Calculated properties

Rh₂Nb₅Ta₄ in C2/m / r²SCAN / density of states at the Fermi level with spin-orbit coupling: 0.60 per eV per atom / atomisation energy per atom including spin-orbit effects: 6.81 eV atom⁻¹
MgWRh2 in P4/mmm / r²SCAN / spectral width of the indefinite-permittivity range: 0.00 eV / mean imaginary part of the interband dielectric function from 800 to 2500 nm: 28
AlGa₂RhSc₃Ge₂ in Amm2 / r²SCAN / mean imaginary part of the interband dielectric function from 800 to 2500 nm: 17
Pd₂LaSrP₂ in P6₃/mmc / r²SCAN / main component Vzz of the EFG tensor at Sr: -3.04 ×10²¹ V/m² / strontium electric field gradient (EFG) asymmetry parameter: 0.00 / Sr quadrupolar coupling constant CQ (absolute value): 22.4 MHz / position of the highest-frequency peak in the strontium NQR spectrum: 3.74 MHz / main component Vzz of the EFG tensor at La: -5.11 ×10²¹ V/m² / lanthanum electric field gradient (EFG) asymmetry parameter: 0.00
MnCuCl₅ in C2/c / r²SCAN+U+rVV10 / depth of the other spin channel's band edge below the valence band maximum: 0.81 eV / E_CBM(opposite spin) − E_CBM: 2.78 eV
AuCeRbSe₃ in Cmcm / r²SCAN+rVV10 / effective mass of holes in the a direction: 0.53 mₑ / hole eff. mass (c direction): 2.3 mₑ
SnBaTe₂ in P2₁/c / r²SCAN+rVV10 / main component Vzz of the EFG tensor at Ba: 6.54 ×10²¹ V/m² / barium electric field gradient (EFG) asymmetry parameter: 0.03 / Ba quadrupolar coupling constant CQ (absolute value): 37.3 MHz / position of the highest-frequency peak in the barium NQR spectrum: 18.7 MHz / main component Vzz of the EFG tensor at Sn: -12.1 ×10²¹ V/m² / tin electric field gradient (EFG) asymmetry parameter: 0.61
BiAu₅Pd₄ in C2/m / r²SCAN / Pd 4d orbital occupancy per atom: 9.4 / centroid of the occupied Pd 4d PDOS (EF = 0): -2.54 eV / Au 5d orbital occupancy per atom: 9.8 / centroid of the occupied Au 5d PDOS (EF = 0): -3.88 eV / Bi 6s orbital occupancy per atom: 1.8 / centroid of the occupied Bi 6s PDOS (EF = 0): -11.34 eV
BiGaSr₂P in P2₁/m / r²SCAN+rVV10 / real part of the dielectric function at 633 nm: 4.9 / Im(ε) at 633 nm: 8.5
AlCu₃ in I4/mmm / r²SCAN / V/N: 12 Å³ per atom
Cu₂Fe₃NbP₆O₂₄ in P1 / r²SCAN+U / elastic constant C44: 54.8 GPa / elastic constant C55: 51.9 GPa / elastic constant C66: 50.3 GPa / elastic constant C14: 6.7 GPa / elastic constant C15: -1.4 GPa / elastic constant C16: 2.5 GPa
IrBa₂S in P2₁/m / r²SCAN+rVV10 / enthalpy of formation: -1.3 eV atom⁻¹